Q: What does DFT (r2SCAN) give for the (001) facet of Cu₂CaO₄ in I4₁/a?
A: The surface energy σ is 1.4 J m⁻².

Q: What does r²SCAN+rVV10 give for the (0001) surface of Nb2IrTe6 in P-31m?
A: The surface energy σ is 0.2 J m⁻².

Task: estimate the r²SCAN+rVV10 result for the (013) facet of NiTaSi in Pnma (no spin).
Answer: surface energy σ 3.0 J m⁻²

Q: What does r²SCAN+rVV10 give for the (114) facet of InCuSiTe₄ in I4̄ (remark: may be polar)?
A: The surface energy σ is 0.6 J m⁻².

Q: What does r²SCAN+rVV10 give for the (20-3) surface of CsGaP in C2/m?
A: The surface energy σ is 0.2 J m⁻².

Q: What does DFT (r2SCAN) give for the (201) facet of BiMg₂O₆As in Cmcm?
A: The surface energy σ is 0.9 J m⁻².

Q: What does DFT (r2SCAN) give for the (314) surface of LiSc4Pt3 in I4/mmm?
A: The surface energy σ is 1.5 J m⁻².

Q: What does DFT (r2SCAN) give for the (11-3) surface of Sr2LaBiO6 in P21/c?
A: The surface energy σ is 0.9 J m⁻².

Q: What does r²SCAN+rVV10 give for the (211) facet of Pb₂Pt in I4/mcm?
A: The surface energy σ is 0.6 J m⁻².

Task: estimate the DFT (r2SCAN) result for the (011) facet of Cu₄La₃Ge₄ in Immm.
Answer: surface energy σ 1.1 J m⁻²

Task: estimate the DFT (r2SCAN) result for the (221̄) facet of Hg₂WO₄ (mercurous tungstate) in C2/c.
Answer: surface energy σ 0.3 J m⁻²

Task: estimate the DFT (r2SCAN) result for the (114) facet of Sn₆Bi₇PrO₂₄ in P1 (remark: may be polar).
Answer: surface energy σ 1.0 J m⁻²

Task: estimate the DFT (r2SCAN) result for the (01-12) surface of ZrNb2C3 in P-3m1.
Answer: surface energy σ 1.6 J m⁻²

Task: estimate the DFT (r2SCAN) result for the (312̄) facet of Au₄Mg₅Ge in C2/m.
Answer: surface energy σ 0.8 J m⁻²

Task: estimate the DFT (r2SCAN) result for the (010) surface of Cu2ZnSiSe3S in Cm.
Answer: surface energy σ 0.6 J m⁻²

Task: estimate the DFT (r2SCAN) result for the (12-2) surface of NbPt3 in P21/m.
Answer: surface energy σ 2.1 J m⁻²

Q: What does DFT (r2SCAN) give for the (001) facet of Nb₂Cu₃O₈ in P1̄?
A: The surface energy σ is 0.8 J m⁻².

Q: What does DFT (r2SCAN) give for the (311) facet of Pd₅Si₂ in C2/c?
A: The surface energy σ is 1.5 J m⁻².

Task: estimate the DFT (r2SCAN) result for the (010) surface of Rb2SiS3 in C2/m.
Answer: surface energy σ 0.2 J m⁻²

Q: What does DFT (r2SCAN) give for the (100) facet of AgSrLiSiS₄ in I4̄?
A: The surface energy σ is 0.4 J m⁻².

Q: What does r²SCAN+rVV10 give for the (010) facet of Sc₂Te₃ (scandium(III) telluride) in Fddd?
A: The surface energy σ is 0.5 J m⁻².

Task: estimate the r²SCAN+rVV10 result for the (303̄1) facet of Rh₃SrGe₂ in P6/mmm.
Answer: surface energy σ 1.8 J m⁻²

Experimentally, Fe (Im-3m) has a mean surface energy of 1.95 J/m².
Task: estimate the DFT (r2SCAN) result for the (321) facet of bcc iron in Im3̄m.
Answer: surface energy σ 2.6 J m⁻²

Task: estimate the DFT-PBEsol result for the (100) surface of ZrNi4In in F-43m (no spin).
Answer: surface energy σ 2.0 J m⁻²